DFT results

Crystal & Space group & System & Theory & Remark & Surface energy γ [J m⁻²] \\
\hline
CaAu3Sn3 & P21/m & (010) surface, 7.0 Å film & PET-MAD-S 1.6 (machine-learned potential) & - & 0.6 \\
(100)-oriented Tl$_2$ZnF$_4$ surface & I4/mmm & slab thickness = 6.2 Å & HISS & doubtful: it includes the strain energy of another functional's geometry & 0.3 \\
(100)-oriented LaCuGa$_3$ surface & I4mm & slab thickness = 4.2 Å & MACE-MPA-0 (machine-learned potential) & - & 1.0 \\
(010)-oriented MgPt$_2$Si$_2$ surface & C2/m & slab thickness = 13.7 Å & WC & doubtful: it includes the strain energy of another functional's geometry & 2.2 \\
ZrCoGe & Pnma & (001) surface, 14.3 Å film & DFT-HSE06 & doubtful: it includes the strain energy of another functional's geometry & 2.6 \\
(100)-oriented Ir$_3$RhAl$_4$ surface & I4/mmm & slab thickness = 4.2 Å & HSE12 & doubtful: it includes the strain energy of another functional's geometry & 2.5 \\
Y2Fe3Al & P63/mmc & (10-10) surface, 13.4 Å film & DFT-PBEsol & - & 1.6 \\
Ti3TaRu2 & P4/mmm & (110) surface, 6.5 Å film & DFT-r2SCAN & - & 2.5 \\
Ir4Ni & R-3m & (10-11) surface, 7.0 Å film & r²SCAN+rVV10 & - & 3.4 \\
RbK2PtO4 & I-4m2 & (100) surface, 9.5 Å film & DFT-HSE06 & doubtful: it includes the strain energy of another functional's geometry & 0.5 \\
chalcopyrite AgInSe2 & I-42d & (110) surface, 8.6 Å film & SevenNet-0 (machine-learned potential) & - & 0.2 \\
(11$\bar{2}$0)-oriented NbAu$_2$Ag surface & R3m & slab thickness = 8.7 Å & DFT-HSE06 & doubtful: it includes the strain energy of another functional's geometry & 1.3 \\
Ta5Ru6Cu & Immm & (001) surface, 6.6 Å film & DFT-HSE06 & doubtful: it includes the strain energy of another functional's geometry & 2.9 \\
(010)-oriented Ba$_2$BiNbO$_6$ surface & C2/m & slab thickness = 9.0 Å & r²SCAN+rVV10 & - & 1.0 \\
NiAgCu2Al6 & P3m1 & (11-20) surface, 6.2 Å film & DFT (LDA) & doubtful: it includes the strain energy of another functional's geometry & 1.5 \\
(110)-oriented YScIn$_2$N$_4$ surface & P4mm & slab thickness = 11.7 Å & DFT-HSE06 & - & 0.9 \\
(010)-oriented GeSiC surface & Cm & slab thickness = 6.6 Å & optB88-vdW & doubtful: it includes the strain energy of another functional's geometry & 1.3 \\
(110)-oriented VMnFeGa surface & F$\bar{4}$3m & slab thickness = 6.0 Å & DFT-PBEsol & doubtful & 2.5 \\
(100)-oriented SrBe$_2$P$_2$ surface & I4/mmm & slab thickness = 9.1 Å & DFT-PBEsol & - & 1.2 \\
(010)-oriented Mg$_2$AgInS$_4$ surface & Cm & slab thickness = 6.1 Å & DFT-HSE06 & - & 0.5 \\
(010)-oriented ZrGe surface & Cmcm & slab thickness = 10.1 Å & GAM & doubtful: it includes the strain energy of another functional's geometry & 1.7 \\
(100)-oriented RhPt$_2$B surface & Pmmn & slab thickness = 4.2 Å & SG4 & doubtful: it includes the strain energy of another functional's geometry & 2.6 \\
(11$\bar{2}$0)-oriented HgZn$_2$Se$_2$Te surface & P3m1 & slab thickness = 4.2 Å & DFT-HSE06 & - & 0.2 \\
(100)-oriented MgGa$_2$Al$_2$ surface & I4/mmm & slab thickness = 8.2 Å & DFT-PBEsol & - & 0.9 \\